DFT-r2SCAN run on KCaLaF6 (space group Cmcm, orthorhombic) finished: G = 31 GPa, Young's modulus = 80 GPa
r²SCAN+rVV10 run on RbLa3In2Te3 (space group P3m1, trigonal) finished: G = 24 GPa, Young's modulus = 60 GPa
r²SCAN+rVV10 run on In4Al5Sb9 (space group I-4m2, tetragonal) finished: G = 27 GPa, Young's modulus = 70 GPa
DFT-r2SCAN run on Ti4CN3 (space group Pm-3m) finished: G = 210 GPa, Young's modulus = 507 GPa
r²SCAN+rVV10 run on Nb4KrF22 (space group P-1, triclinic) finished: G = 8 GPa, Young's modulus = 19 GPa
DFT-r2SCAN run on KBaScMoO6 (space group P4/nmm) finished: G = 90 GPa, Young's modulus = 223 GPa
r²SCAN+rVV10 run on ordered AgHg2CdInTe0.5S4.5 (space group C2, monoclinic) finished: G = 13 GPa, Young's modulus = 36 GPa
DFT-r2SCAN run on TaNb2CdP2S2 (space group P-6m2, hexagonal) finished: G = 37 GPa, Young's modulus = 99 GPa
DFT-r2SCAN run on Ba3PtZrSe2S4 (space group Cc) finished: G = 22 GPa, Young's modulus = 58 GPa
DFT-r2SCAN run on Sc2In2N (space group R-3m, rhombohedral) finished: G = 38 GPa, Young's modulus = 101 GPa
r²SCAN+U run on TlAl7Cr7SnSb8O48 (space group C2, monoclinic) finished: G = 109 GPa, Young's modulus = 282 GPa
DFT-r2SCAN run on ScRhZrRuTe2 (space group R3m, rhombohedral) finished: G = 59 GPa, Young's modulus = 154 GPa
DFT-r2SCAN run on Hf2Cr2C3 (space group C2/m, monoclinic) finished: G = 146 GPa, Young's modulus = 349 GPa
DFT-r2SCAN run on HfTi4C4As (space group P-6m2, hexagonal) finished: G = 132 GPa, Young's modulus = 329 GPa
DFT-r2SCAN run on BiRuS (space group Pbca, orthorhombic) finished: G = 83 GPa, Young's modulus = 205 GPa
DFT-r2SCAN run on NaRhSi (space group P4/nmm) finished: G = 36 GPa, Young's modulus = 90 GPa